Simulation summary

hexagonal AuHfZn (P-6m2) by r2SCAN -> plasma energy ħω_p 5.63 eV, Fermi velocity v$_{F}$ (rms) 5.96 ×10⁵ m/s, resistivity–mean free path product (ρλ) 9.71 ×10⁻¹⁶ Ω m², minimum plasma energy ħω_p 4.21 eV, maximum plasma frequency 7.71 eV, product of resistivity and electron mean free path along the most favourable axis 5.07 ×10⁻¹⁶ Ω m²